First-principles data

According to DFT-PBEsol, Au4Ag2ZnCd in I4/mmm (remark: doubtful: the cell and its end members may not have kept one structure) has an energy of mixing from Au2AgZn and Au2AgCd in the P4/mmm structure of 18.61 meV/atom.